Calculated properties

crystal & symmetry & method & result \\
\hline
LaHfCo6B4 & Pmmm & r2SCAN meta-GGA & elastic stiffness constant C$_{11}$ 331 GPa; elastic stiffness constant C$_{12}$ 155 GPa; elastic stiffness constant C$_{13}$ 154 GPa; elastic stiffness constant C$_{22}$ 398 GPa; elastic stiffness constant C$_{23}$ 99.7 GPa; elastic stiffness constant C$_{33}$ 406 GPa \\
BaMgGa$_4$ & P6/mmm, No. 191 & r2SCAN meta-GGA & cell volume per atom 23 Å^3/atom \\
Zr$_2$VAu & P4/mmm, No. 123 & r2SCAN meta-GGA & Fermi-level DOS projected onto Zr 4d orbitals (per eV per Zr atom) 0.82; Fermi-level DOS projected onto V 3d orbitals (per eV per V atom) 0.58; Fermi-level DOS projected onto Au 5d orbitals (per eV per Au atom) 0.12 \\
Ti$_4$CuGaC$_2$ & P$\bar{6}$m2, No. 187 & r2SCAN meta-GGA & volume-specific absorption cross-section σ$_{abs}$/V of a small sphere in H₂O (400–700 nm) 13 μm²/μm³; volume-specific absorption cross-section σ$_{abs}$/V of a small sphere in H₂O (700–1350 nm) 6.6 μm²/μm³ \\
Mn$_3$Pt & P6$_3$/mmc, No. 194 & r2SCAN meta-GGA & E$_f$ -0.5 eV atom⁻¹ \\
C$_{14}$H$_{24}$O$_2$ & P2$_1$, No. 4 & r²SCAN+rVV10 & cell volume per atom 7 Å^3/atom \\
V$_3$Cr$_2$Al & P4/mmm, No. 123 & r2SCAN meta-GGA & wavelength of the dip in R(λ) 630 nm; reflectance R(λ$_{dip}$) 53 % \\
Fe$_2$RhPt$_8$ & C2/m, No. 12 & r2SCAN meta-GGA & E$_f$ -0.2 eV atom⁻¹ \\
LaCo8P5 & Pmmn & r2SCAN meta-GGA & Bader partial charge averaged over La sites 1.54 e; Bader partial charge averaged over Co sites 0.18 e; Bader partial charge averaged over P sites -0.59 e \\
Y3Ru2Al9 & Immm & r2SCAN meta-GGA & zz component of the Ru electric-field-gradient tensor in its principal axis system -4.84 ×10²¹ V/m²; asymmetry parameter η of the Ru EFG tensor 0.75; magnitude of the Ru quadrupole coupling constant 53.9 MHz; highest-frequency Ru NQR line 14.8 MHz \\
YRu4Ge6 & I-42m & r2SCAN meta-GGA & elastic stiffness constant C$_{11}$ 256 GPa; elastic stiffness constant C$_{12}$ 101 GPa; elastic stiffness constant C$_{13}$ 110 GPa; elastic stiffness constant C$_{33}$ 274 GPa; elastic stiffness constant C$_{44}$ 82.9 GPa; elastic stiffness constant C$_{66}$ 64.3 GPa \\
BaEr2CoO5 & Immm & r2SCAN meta-GGA & mean-field ordering temperature excluding 4f moments 342 K; Weiss temperature neglecting the 4f magnetic moments -333 K; energy width of the spin-wave spectrum 62 meV; maximum magnon velocity 35 km s⁻¹; minimum spin-wave velocity 0.42 km s⁻¹ \\